A free-standing 2D crystal of MoS$_{2}$ (in-plane uniaxial ε = +1%, ⊥ shortest lattice translation) was studied in SCAN, where its electron affinity equals 4.49 eV.
A free-standing 2D crystal of CdI$_{2}$ was studied in PBE0@PBE, where its electron affinity equals 3.32 eV.
A free-standing 2D crystal of CaI$_{8}$Pb$_{3}$ was studied in HSE06@PBE, where its electron affinity equals 3.54 eV.
Within PW91, a free-standing 2D crystal of ordered Hf$_{0.5}$Ti$_{0.5}$Se$_{2}$ (strained +2.25% along both in-plane axes) is found to have an electron affinity of 5.42 eV.
Within HSE06@PBE, a sheet of SnPtSe2S2 (+3% biaxial strain in its plane) is found to have an electron affinity of 4.53 eV.
Within HSE06, a free-standing 2D crystal of AuCl (strained +0.5% along both in-plane axes) is found to have an electron affinity of 3.08 eV.
Within HSE06, a sheet of HfZrSnS6 is found to have an electron affinity of 5.71 eV.
A free-standing 2D crystal of GeTe was studied in rev-vdW-DF2, where its electron affinity equals 3.44 eV.
Within SCAN, a sheet of CdGeCl6 is found to have an electron affinity of 5.24 eV.
A sheet of ZrS2 was studied in PBEsol, where its electron affinity equals 5.34 eV.
Within PBEsol, a sheet of Ga4Se3S is found to have an electron affinity of 3.81 eV.
A free-standing 2D crystal of SeTeW was studied in LDA (remark: doubtful), where its electron affinity equals 4.09 eV.
Within vdW-DF-C09, a free-standing 2D crystal of SSeW is found to have an electron affinity of 3.67 eV.
A free-standing 2D crystal of PtSe$_{2}$ was studied in LDA, where its electron affinity equals 4.56 eV.
A free-standing 2D crystal of MoSSe (in-plane uniaxial ε = +0.5%, ⊥ shortest lattice translation) was studied in PBE (remark: doubtful), where its electron affinity equals 4.29 eV.
Within PBE+D3(BJ), a free-standing 2D crystal of InSbTe$_{3}$ (strained +3.2% along both in-plane axes) (remark: doubtful) is found to have an electron affinity of 4.95 eV.